| Formula | Space group | System | Method | Remark | Result |
|---|---|---|---|---|---|
| initially bare β-Si3N4(10-10), after replacing 4.5 N per nm² by 3 Cl each | - | reaction N(surface) + 3 HCl(g) → 3 Cl(surface) + NH3(g), 1.32 nm² cell | rev-vdW-DF2//r2SCAN+rVV10 | not checked against measurements; a rebuilt layer, which a real surface needn't reach | mean ΔE_rxn from zero up to this coverage -3.85 eV; average reaction energy from 3.0 per nm² to this coverage -3.96 eV |
| gas-phase reaction BiF3 + H2O → BiF2(OH) + HF | - | - | CCSD(T)//PBE0-D3(BJ) | not checked against measurements; the saddle lies below the separated products; the barrier from the reactants' complex may be much higher | Δ‡H (one step, 298 K, from separated reactants) 8.8 kJ mol⁻¹ |
| amorphous SiO2 with 4.1 OH per nm² | - | etch step (*O)SiF3 + H2O(g) → *OH + SiF3(OH)(g) (H2O breaking the last Si-O back bond; once the site has reacted with 2 HF), at a site where one Si atom starts bonded to F at 1.56, F at 1.57, F at 1.57, O at 1.60 Å, 1.45 nm² cell | rev-vdW-DF2//r2SCAN+rVV10 | not checked against measurements; one patch of a glass that a learned potential made; one site of one small amorphous model; the surface is metastable, as it has a lower form | adsorption energy before reaction (negative if bound) -0.48 eV; ΔE_r from isolated reactants to desorbed products 0.28 eV; ΔE (separated reactants → separated products, best site) 0.08 eV; ΔE_rxn (separated reactants → adsorbed products, before desorption) -0.37 eV |
| an extra Ga atom in amorphous Si3N4 | - | Fermi level at mid-gap | PBEsol on r2SCAN geometries | not checked against measurements; a learned potential made the glass; the guest binds to a flaw of the glass in some cells | energetically favoured charge state 1 e |
| InGaZnO4 in the amorphous phase | - | O atom (bonded to 1 In, 1 Ga and 1 Zn; 3.19 Å from the defect) at interstitial H (charge +1; as a hydroxyl; nearest metals Ga at 2.5 Å, Ga at 2.6 Å, In at 2.6 Å, Ga at 2.9 Å and Zn at 3.1 Å) | r²SCAN | not checked against measurements; a learned potential made the glass; without the cell's charged background, about 0.2 eV higher per unit of positive charge; with the core hole its sign may differ | O 1s XPS binding energy shift (initial-state approximation) referenced to the mean of all O sites in the defect-free film -0.46 eV; change in the atom's initial-state O 1s binding energy on introducing the defect 0.11 eV |
| Pt(MeCp)Me3 adsorbed on TiN(111), with a full layer of O in the places of the next N | - | intact molecule, surface coverage 1.08 nm^-2 | rev-vdW-DF2 | not checked against measurements; an idealized termination; a bond of the surface opens | adsorbate binding energy E_b (more negative = stronger binding) -0.52 eV |
| an O vacancy near the interface of amorphous Al2O3 on amorphous InGa3Zn2O8 | - | 4.0 Å into the amorphous Al2O3 from interface 2, at a site bonded to 3 Al | HSE | one site in one model; one charge is only metastable; the defect moves or rebonds away from this site; a lower structure may be missing; this method missed its lab check | +2/0 trap level above the valence band edge of amorphous Al2O3 4.02 eV; trap depth below the conduction band of amorphous Al2O3, +2/0 transition 1.42 eV |
| atomic H adsorbed on Ge(110), with one H on each top Ge atom | - | coverage 0.74 per nm², reacted: H2 (with H from the surface, unbound) | ωB97M-V//r2SCAN+rVV10 | not checked against measurements; other products may be lower | adsorption energy with surface reaction, referenced to the gas-phase molecule (exothermic negative) -1.40 eV |
| heavily carbon-doped InAs (F-43m, 1.1×10²¹ dopant atoms/cm³ on 6.25% of the arsenic sites) | - | regular array of uncharged dopant atoms, r2SCAN+rVV10-optimized cell of the undoped host, spin-orbit effects omitted | HSE06 on r2SCAN geometries | not checked against measurements | carrier group velocity at the Fermi surface divided by that of the pristine host band, corrected for the array's zone folding 0.96; spectral weight of the band crossing E_F after unfolding 95 %; C-derived fraction of the band at the Fermi level E_F 3.1 %; projected weight of the undoped band on the atom to be replaced, at the Fermi surface 4.6 % |
| Mo(CH3)Cl3 adsorbed on Mo(110) | - | - | optB88-vdW//rev-vdW-DF2 | the same calculation in rev-vdW-DF2 missed its lab check; a bond is so stretched that an adsorbate may be little more than its pieces | reaction energy to form it from solid molybdenum and gaseous CH4, HCl and H2 -4.43 eV |
| monoclinic HfO2 | P21/c | Sn on Hf's site next to interstitial N, charge +3, atom: O with 1 N at 1.43 Å and 3 Hf at 2.31 to 2.36 Å, 1.4 Å from the defect | r2SCAN ΔSCF | such values missed their lab check | O 1s core-level shift relative to the same site in the perfect crystal 2.81 eV; O 1s BE shift referenced to the mean over O sites in the pristine host 3.06 eV; initial-state term of ΔE_B(O 1s) (defective minus perfect crystal, same site) 2.66 eV; screening contribution to the O 1s binding-energy shift with respect to the corresponding site in the pristine crystal 0.15 eV |
| an In dangling bond (backed by two As and one O) with added OH near the interface of HfO2 on In-terminated InAs(001) | - | 0.2 Å into the InAs from interface 1, the upper cation-terminated (001) face of InAs against HfO2 | HISS | one site in one model; the site was built around H, so may be tight; a lower structure may be missing; the passivant also bonds to other atoms; a nearby site is lower; a lower state of another sort isn't counted; not checked against measurements | E_b (positive if bound) relative to an isolated OH radical at fixed charge 0 3.96 eV; binding energy (positive if bound) relative to a free OH radical (Fermi level at the VBM of InAs) 2.77 eV; binding energy (positive if bound) relative to a free OH radical (Fermi level at mid-gap of InAs) 3.04 eV; binding energy (positive if bound) relative to a free OH radical (Fermi level at the CBM of InAs) 3.32 eV |
| ZrO2 (polar orthorhombic Pca2₁) doped with Ba on 3.12% of the cation sublattice and charge-balanced by vacancies on 1.56% of O sites | - | (001) film with ε_xx = ε_yy = +1% in the film plane, one Zr31BaO63 SQS supercell, homogeneous reversal via space group Pbcm, O atoms traversing the cation planes | HSE06 on r2SCAN+rVV10 geometries | not checked against measurements | energy barrier to polarisation reversal, ΔE_b 165.6 meV per formula unit |
| Cl-covered W(110) at a coverage of 14.2 Cl atoms/nm², starting from the clean surface | - | reaction Cl(g) → Cl(surface), in-plane supercell area: 0.85 nm2 | RPBE//r2SCAN+rVV10 | r2SCAN+rVV10 missed its lab check; a rebuilt layer, which a real surface needn't reach | mean ΔE_rxn from zero up to this coverage -2.84 eV |
| Ga2O3 in the amorphous phase | - | Ga atom (bonded to 5 O; 3.91 Å from the defect) at an O vacancy (charge 0; the missing O was bonded to 2 Ga; nearest metals Ga at 1.3 Å, Ga at 1.6 Å, Ga at 3.0 Å, Ga at 3.5 Å and Ga at 3.7 Å) | r²SCAN | such values missed their lab check; a learned potential made the glass; includes a lasting rearrangement of the glass | C_Q (e²qQ/h) of ⁷¹Ga 14.6 MHz; η_Q 0.54 |
| the gas-phase insertion SiH(N(CH3)2)3 + SiH2 → CH3N(CH3)Si(N(CH3)2)(SiH3)N(CH3)CH3 | - | - | r2SCAN-D4//ωB97X-D3(BJ) | the same calculation in ωB97M-V missed its lab check on activation energies | enthalpic barrier at 298 K from infinitely separated reactants along the singlet reaction path -97.9 kJ mol⁻¹ |
| gaseous Al(CH3CH(CH2)CH3)F2 | - | - | PBE0-D3(BJ) | - | permanent electric dipole moment 2.67 D; HOMO eigenvalue -8.41 eV; calculated HOMO–LUMO separation 7.65 eV; zero-point correction 332.2 kJ mol⁻¹; standard-state entropy at 298 K 394 J/(mol K) |
| Si(100)-(2×1), with one H on each dimer atom | - | C atom (in C5H13AlO; bonded to 3 H and Al; one of 2 alike) of reacted AlMe2(OiPr) (inserted into a surface Si-Si bond), coverage 0.85 per nm² | r2SCAN ΔSCF on r2SCAN+rVV10 geometries | not checked against measurements; other products may be lower | C 1s core-level shift (CLS) referenced to C coordinated by 3 H and Al in the free Al(CH3)2(OiPr) molecule -1.71 eV; initial-state part of the C 1s shift (relative to C bonded to 3 H and Al in gaseous AlMe2(OiPr)) -0.15 eV; final-state (screening) part of the C 1s shift (relative to C bonded to 3 H and Al in gaseous AlMe2(OiPr)) -1.56 eV |
| tetragonal PbTiO3(001) thin film (space group P4mm) with platinum (001) top and bottom electrodes shorted together | - | 17 cation planes thick, ending in TiO2, fcc Pt strained to fit the film, abrupt single-domain model, with Nb in place of all the outermost cations at its top interface, polarized away from the top interface | RPBE on r2SCAN+rVV10 geometries | not checked against measurements | Δ(E_CBM − E_F) at the top interface relative to the stoichiometric termination -0.37 eV |
| Ag single atom on freestanding graphene with a one-hexagon pore whose 6 edge atoms are singly passivated by H | - | in its adsorbed configuration | r2SCAN+rVV10 | this method missed its lab check | magnitude of z relative to the sheet midplane 2.21 Å |
| gaseous Zr(SMe)4 | - | name: tetrakis(methanethiolato)zirconium | binary-encounter-Bethe (BEB) theory on Hartree-Fock orbitals with an ωB97M-V threshold | not checked against measurements; Hartree-Fock's electronic state may differ from DFT's | electron-impact ionization rate constant (Maxwellian EEDF, T_e = 2 eV) 1.3e-15 m³/s; electron-impact ionization rate constant (Maxwellian EEDF, T_e = 3 eV) 8.9e-15 m³/s; electron-impact ionization rate constant (Maxwellian EEDF, T_e = 5 eV) 5.1e-14 m³/s; electron-impact ionization rate constant (Maxwellian EEDF, T_e = 10 eV) 2.4e-13 m³/s |
| amorphous Al2O3 with 7.2 OH per nm² | - | bis(cyclopentadienyl)ruthenium adsorbed, 1.11 nm² cell | transition-state theory on r2SCAN+rVV10 | not checked against measurements; one patch of a glass that a learned potential made; the slab has a lower form | Arrhenius E_a for molecular desorption at 250 °C 0.78 eV; log10 of the pre-exponential factor for molecular desorption in s⁻¹ at 250 °C 16.4; decadic logarithm of the molecular desorption rate constant in s⁻¹ at 150 °C 7.1; decadic logarithm of the molecular desorption rate constant in s⁻¹ at 250 °C 8.9; decadic logarithm of the molecular desorption rate constant in s⁻¹ at 350 °C 10.1; decadic logarithm of the molecular desorption rate constant in s⁻¹ at 450 °C 10.9 |
| HfO4Zr | Pc | Ga_Hf defect, polar orthorhombic, layer-by-layer Hf/Zr ordering on (001), defect charge 0, total spin 1/2, defect point group ≈ C1 | PBEsol on HSE06 geometries | a lower, rearranged state exists | sum of Ga atomic spin populations -0.01 electrons; sum of Hf atomic spin populations -0.01 electrons; sum of O atomic spin populations 1.03 electrons; sum of Zr atomic spin populations -0.01 electrons |
| amorphous phase of In-Ga-Zn-O with 1:1:2 cation stoichiometry | - | metal with a share of the trapped electrons at an O vacancy (charge 0) | HSE06 on r2SCAN geometries | such values missed their lab check, which had only other elements; a learned potential made the glass; some sites may ionize in a larger cell; some sites aren't minima in HSE06; some sites include a lasting rearrangement of the glass | average absolute ¹¹⁵In quadrupole coupling constant C_Q over 12 sites occupied by In 317 MHz; unsigned quadrupolar coupling C_Q of the ¹¹⁵In nucleus, lowest value among 12 sites where the species is In 95 MHz; largest absolute ¹¹⁵In quadrupole coupling constant C_Q among 12 sites where the atom is In 458 MHz; spread (1 s.d.) in the absolute value of the nuclear quadrupole coupling constant C_Q of ¹¹⁵In among 12 sites where the atom is indium 97 MHz |